Within transition-state theory on HSE06-D3(BJ)//r2SCAN+rVV10, TiI4 adsorbed on methylated amorphous SiO2 (a model of SiOCH), with 2.8 Si-CH3 and 1.4 OH per nm² (1.45 nm² cell, gas at 10 Pa) (remark: not checked against measurements; one patch of a glass that a learned potential made; the slab may have a lower form) is found to have a log10 of the equilibrium fractional coverage by the intact molecule, ignoring reactions (250 °C) of -5.6.